Task: estimate the HSE06-D3(BJ)//r²SCAN+rVV10 result for the reaction HfH3* + F* + H2(g) → HfH4* + HF(g) at a top Hf atom (originally bonded to 6 F) on HfF4 (100) surface (A = 1.52 nm² per surface cell) (remark: not checked against measurements).
Answer: reaction energy of ligand uptake 1.90 eV

Q: What does HSE06 hybrid DFT give for TiCr2 intermetallic in Fd-3m (cell and coordinates from the r²SCAN meta-GGA)?
A: The Fermi velocity averaged over the Fermi surface is 6.13 ×10⁵ m/s.

Task: estimate the r2SCAN meta-GGA result for interstitial H next to interstitial O in monoclinic ZrO2 in P21/c (charge +1, at a 3-fold site of O, C1 symmetry, local vibrational mode: the highest of 3, mainly a stretch of O-H).
Answer: harmonic wavenumber 3557 1/cm, harmonic vibrational frequency of the deuterated defect (H → D) 2587 1/cm and ω_harm (¹⁶O→¹⁸O, one O at 0.97 Å from defect H) 3546 1/cm

Q: What does LAK give for an O vacancy in a stack of orthorhombic Hf0.5Zr0.5O2 between W(001) electrodes (in orthorhombic Hf0.5Zr0.5O2, 6.8 Å from the outermost electrode plane at interface 1, site coordinated by 2 Hf and 1 Zr, 7.5×10¹³ cm⁻²) (remark: one site in one model; not checked against measurements)?
A: The formation energy at the Fermi energy of the electrode, using the O2 molecule as the chemical potential reference is 6.44 eV, the gettering energy of this site's O into interior interstitial sites of the electrode (negative = favorable) is 6.44 eV and the energy cost of taking O from this site to the nearer interface (negative = energy gain) is 1.68 eV.

Q: What does RPBE//rev-vdW-DF2 give for the reaction CN* → C* + N* on Si-terminated ZrSi2(021) (axes c < a < b)?
A: The E_TS − E_IS, with the adsorbed reactant as initial state is 1.77 eV.

Task: estimate the r2SCAN meta-GGA result for the symmetric Σ17 [001] tilt boundary on (530) in IrAl with the CsCl structure.
Answer: radius of the largest empty sphere, measured to the nearest atom center 2.24 angstrom

Task: estimate the LC-ωPBE-D3(BJ)/SMD//B3LYP-D4 result for Ge-Si bond oxidation in an aqueous medium with H2O2 as the oxidizing agent (SiGe represented by a Ge(SiH3)2(OH)-SiH3 cluster) (stepwise oxidation mechanism, 3 additional explicit waters, etchant concentration 1 mol/L) (remark: this method missed its lab check).
Answer: Gibbs free energy of the reactant complex relative to the separated reactants at 25 °C 19.7 kJ mol⁻¹, Gibbs activation energy ΔG‡ of TS1 measured from the separate reactants (2 H transfers with formation of the Si-O bond, 25 °C) 82.3 kJ mol⁻¹, Gibbs free energy of the first intermediate (bond intact) relative to the separated reactants at 25 °C 75.1 kJ mol⁻¹, G_rel(TS2) at 25 °C (Ge–Si bond rupture, isolated reactants = 0) 102.5 kJ mol⁻¹, ΔG of IM2 relative to isolated reactants at 25 °C (bond broken, vacated site empty) 75.1 kJ mol⁻¹ and Gibbs energy of the third transition state relative to the separated reactants (Ge-O forms, O-O breaks and 2 H transfers, 25 °C) 142.9 kJ/mol

Task: estimate the transition-state theory on HSE06-D3(BJ)//r²SCAN+rVV10 result for the reaction Ru(C6H6)(chd) → Ru(C6H6)* + chd (Ru(C6H6)(chd) = (benzene)(1,3-cyclohexadiene)ruthenium) at a full inhibitor layer of acetic acid (bound by AcOH + OH* → C2H3O2* + H2O; 3.4 per nm²) on OH-terminated amorphous SiO2 (4.1 OH nm⁻²) (cell footprint 1.45 nm², gas pressure set to 10 Pa) (remark: not checked against measurements; from a constrained structure, not a true saddle; one patch of a glass that a learned potential made; the constraint may raise the top; the products lie above the transition state; the slab has a lower form; with estimated vibrations).
Answer: k_B T² d ln k/dT for the reaction from the adsorbed state at 250 °C 3.14 eV, log10(k/s⁻¹) from the adsorbed state at 250 °C -17.4 and log10 of the probability of reaction per gas-surface collision at 250 °C -28.8

Task: estimate the ωB97M-V//ωB97X-D3(BJ) result for the gas-phase dissociative electron attachment e⁻ + GeH2FCl → GeH2F + Cl⁻ (remark: not checked against measurements).
Answer: thermodynamic threshold (T = 0 K) 0.59 eV

Q: What does optB86b-vdW on r²SCAN geometries give for Co migration by the vacancy mechanism in Ta2C in P-3m1 (on Ta's site, paired with a vacancy of Ta)?
A: The μ(Co) in the lowest-energy state is 0.0 μB.

Q: What does harmonic transition-state theory on RPBE//rev-vdW-DF2 give for the reaction CH3CHCHC* → CH3CCHC* + H* on Si-terminated HfSi(210) (axes b < c < a)?
A: The log10 of the forward rate constant in s⁻¹ at 200 °C is 0.4, the log10 of the forward rate constant in s⁻¹ at 300 °C is 2.6, the log10 of the forward rate constant in s⁻¹ at 400 °C is 4.1 and the log10 of the site-normalized backward rate constant in s⁻¹ at unit coverages, 300 °C is 6.2.

Q: What does PBE0-D3(BJ)//ωB97X-D3(BJ) give for the gas-phase protolysis MoO2Cl2 + (CH3)2NNH2 → MoO2(CH3N(CH3)NH)Cl + HCl (remark: the same calculation in ωB97M-V missed its lab check on activation energies)?
A: The enthalpic barrier at 298 K from infinitely separated reactants along the singlet reaction path is 1.9 kJ mol⁻¹.

Task: estimate the r²SCAN+rVV10 result for a single Mn adatom on monolayer WS2 (unreacted with the surface) (remark: this method missed its lab check).
Answer: adsorption energy relative to the isolated gas-phase atom (positive = exothermic) 0.65 eV

Q: What does r2SCAN meta-GGA give for a single interstitial Au atom in a-Ni50Zr50 (optimized from starting points in the largest free-volume pockets, avg. over sites) (remark: not checked against measurements; a learned potential made the glass; other atoms move most in some hops)?
A: The saddle-point energy of the lowest-barrier hop relative to bulk Au is 0.56 eV.

Task: estimate the r²SCAN ΔSCF on r²SCAN+rVV10 geometries result for a Mo atom (bonded to 6 C) of intact adsorbed Mo(CO)6 on clean (100) surface of silicon with p(2×2) ordering of buckled dimers (at a coverage of 0.85/nm²) (remark: its lab check passed, but had no case like this; its calibration, in a metal, may not carry over; at best metastable, as a reacted form is lower; less sure for a transition metal in a compound).
Answer: Mo 3d5/2 binding energy (referenced to the vacuum level of the adsorbate-free surface, calibrated to one measured line) 233.50 eV

Task: estimate the HISS result for an O vacancy near the interface of a-HfO2 on ML MoS2 (2.1 Å deep in amorphous HfO2 from interface 1, site coordinated to 3 Hf, E_F = 0 measured from the VBM of 1L MoS2, molecular O2 reference) (remark: one site in one model; a lower structure may be missing; not checked against measurements).
Answer: E_form(q = +2) -0.60 eV

Task: estimate the r²SCAN+rVV10 result for Ni(acac)2 adsorbed on bare NiSi(010), in the setting Pnma, whose b is the shortest axis (coverage 0.44 per nm², intact) (remark: the thin slab distorts; the surface is metastable, as it has a lower form).
Answer: slab deformation energy 0.51 eV, adsorbate deformation energy 3.63 eV, interaction energy between the deformed adsorbate and the deformed surface -7.53 eV and E_ads,nl (nonlocal dispersion part of the adsorption energy) -1.07 eV

Task: estimate the rev-vdW-DF2//r²SCAN+rVV10 result for tetrakis(dimethylamido)hafnium adsorbed on a full inhibitor layer of iodoethane (bound by EtI → C2H4* + I* + ½ H2; 2.5 per nm²), less one molecule per cell, on bare Ru(0001) (1.57 nm² cell) (remark: not checked against measurements; the inhibitors move aside, over an unknown barrier).
Answer: energy of molecular adsorption, with negative values meaning bound -0.69 eV

Q: What does r2SCAN meta-GGA give for a Ga dangling bond (backed by three N) with added OH near the interface of Al2SiO5 on GaN(0001) (0.8 Å into the GaN from interface 1, the Ga face, (0001), of GaN against Al2SiO5) (remark: one site in one model; the site was built around H, so may be tight; a lower structure may be missing; the passivant also bonds to other atoms; not checked against measurements)?
A: The OH binding energy (positive = bound) vs. the free radical, charge state 0 before and after is 4.33 eV, the binding energy (positive if bound) relative to a free OH radical (Fermi level at the VBM of GaN) is 2.10 eV, the binding energy (positive if bound) relative to a free OH radical (Fermi level at mid-gap of GaN) is 3.28 eV and the binding energy (positive if bound) relative to a free OH radical (Fermi level at the CBM of GaN) is 4.33 eV.

Q: What does r²SCAN+rVV10 with PBEsol's Born charges and ε∞ give for (Zn, Ta) co-doped rutile TiO2 with 2 Zn and 4 Ta on Ti sites in 12 formula units (lowest arrangement found, stress-free, space group Cmm2, the ideal rutile cell's axes a ≤ b, single domain at 0 K and fixed strain) (remark: this method missed its lab check; undoped rutile TiO2 comes out much too soft)?
A: The avg. static dielectric constant κ is 70.0, the static ε_r (E ∥ a) is 79.4, the static relative permittivity along the b axis is 79.4 and the ε_c(0) is 51.4.

Q: What does PBE0-D3(BJ)//ωB97X-D3(BJ) give for the gas-phase dissociative electron attachment e⁻ + GeMe3F → GeMe3 + F⁻ (remark: not checked against measurements)?
A: The thermodynamic threshold (T = 0 K) is 2.38 eV.

Q: What does transition-state theory on HSE06-D3(BJ)//r²SCAN+rVV10 give for the reaction O-H* + MoO2Cl2 → O-MoO2Cl* + HCl at a full inhibitor layer of ethanol (bound by EtOH + OH* → C2H5O* + H2O; 5.4 per nm²) on OH-terminated amorphous Al2O3 (7.2 OH nm⁻²) (cell footprint 1.11 nm², gas pressure set to 10 Pa) (remark: not checked against measurements; one patch of a glass that a learned potential made; the slab has a lower form; with estimated vibrations)?
A: The log10(k/s⁻¹) from the adsorbed state at 400 °C is 8.7.

Task: estimate the r2SCAN meta-GGA result for an In atom (bonded to 6 O; to 5 O without the defect; 2.73 Å from the defect) at interstitial H (charge +1; as a hydroxyl; nearest metals Ga at 2.4 Å, In at 2.7 Å, Ga at 2.8 Å, Ga at 3.0 Å and In at 3.2 Å) in amorphous In-Ga oxide (In:Ga = 2:1) (remark: such values missed their lab check, which had only other elements; a learned potential made the glass; the sign means little, as η is near 1).
Answer: ¹¹⁵In NMR quadrupolar coupling parameter C_Q -258 MHz and quadrupole asymmetry parameter η 0.98

Task: estimate the ωB97X-D3(BJ) result for the TS for the gas-phase reaction of MoF6 with cyclo[NHSiH2NHSiH2] to give Mo(NHSiH2NHSiH2F)F5 (singlet path; second reactant: a molecular model of a silazane ring of two Si; surface modeled: silicon nitride).
Answer: interatomic distance R(Mo-F) of the cleaving bond 2.04 angstrom, Mayer bond order of the breaking Mo–F bond 0.58, interatomic distance R(Si-N) of the cleaving bond 1.89 angstrom, Mayer bond order of the breaking Si–N bond 0.73, length of the developing molybdenum–nitrogen bond 2.13 angstrom and forming-bond Mo-N Mayer BO 0.73

Task: estimate the scalar-relativistic Hartree-Fock result for an isolated pair of neutral Se and Hf atoms (lowest electronic state found, head-on collision, by centre-of-mass energy) (remark: not checked against measurements; lacks spin-orbit coupling, which matters here).
Answer: distance of closest approach at 1 eV 1.885 angstrom, distance of closest approach at 3 eV 1.816 angstrom, distance of closest approach at 10 eV 1.661 angstrom, distance of closest approach at 30 eV 1.445 angstrom, distance of closest approach at 100 eV 1.154 angstrom and distance of closest approach at 300 eV 0.906 angstrom

Q: What does rev-vdW-DF2 give for MoO2Cl2 on Mo(321) (remark: this method missed its lab check on binding energies; some starts fell apart, so it may be short-lived)?
A: The adsorption free energy in the harmonic approximation at 200 °C and 10 Pa is -4.74 eV, the adsorption free energy in the harmonic approximation at 300 °C and 10 Pa is -4.45 eV and the adsorption free energy in the harmonic approximation at 400 °C and 10 Pa is -4.16 eV.

Task: estimate the r2SCAN meta-GGA result for an In atom (bonded to 4 O; to 5 O without the defect; 2.28 Å from the defect) at an O vacancy (charge +2; the missing O was bonded to 2 In and 2 Zn; nearest metals Zn at 1.9 Å, Zn at 2.3 Å, In at 2.3 Å, In at 3.0 Å and Zn at 3.3 Å) in amorphous InGaZnO4 of low density (4.75 g/cm³) (remark: not checked against measurements; a learned potential made the glass; the structure isn't a minimum in HSE06; includes a lasting rearrangement of the glass; without the cell's charged background, about 0.2 eV higher per unit of positive charge; with the core hole its sign may differ).
Answer: initial-state ΔBE(In 1s) vs. the In mean in the defect-free film 0.57 eV and initial-state In 1s core-level binding energy shift relative to the same atom in the defect-free structure 0.35 eV

Task: estimate the RPBE ΔSCF on r²SCAN+rVV10 geometries result for an O atom (bonded to S, and to 2 Cu of the surface) of intact adsorbed SO2 on clean Cu(111) (at a coverage of 1.14/nm²).
Answer: O 1s XPS peak position on a Fermi-referenced binding-energy scale calibrated with one measured line 530.32 eV

Q: What does r²SCAN + harmonic transition-state theory give for an O vacancy near the interface of amorphous HfO2 on amorphous Al2O3 (0.9 Å into the amorphous Al2O3 from interface 1, total charge 0, reaction: the O vacancy + H2 → 2 H on its cations) (remark: one path at one site in one model; only H's modes are counted; no tunnelling; not checked against measurements)?
A: The KIE (k_H/k_D) of the forward reaction at 125 °C is 3.6 and the KIE (k_H/k_D) of the forward reaction at 400 °C is 2.5.

Q: What does HSE06 hybrid DFT give for wurtzite Al0.75Sc0.25N with 4.17% Lu on the cation sublattice (single-domain, fully relaxed Al34Sc12Lu2N48 supercell, one special quasi-random structure) (remark: not checked against measurements)?
A: The elastic modulus C11 is 319 GPa, the elastic modulus C12 is 146 GPa, the elastic modulus C13 is 130 GPa, the elastic modulus C33 is 236 GPa and the elastic modulus C44 is 104 GPa.

Q: What does ωB97M-V//ωB97X-D3(BJ) give for the gas-phase dissociative ionization e⁻ + InMe2(NSi2H6) → InMe(NSi2H6) + CH3⁺ + 2 e⁻ (remark: not checked against measurements)?
A: The thermodynamic threshold (T = 0 K) is 12.48 eV.

Task: estimate the CCSD(T)//ωB97X-D3(BJ) result for the gas-phase dissociative ionization e⁻ + Te(SMe)2 → Te(SMe) + SMe⁺ + 2 e⁻ (remark: not checked against measurements).
Answer: thermodynamic threshold (T = 0 K) 11.33 eV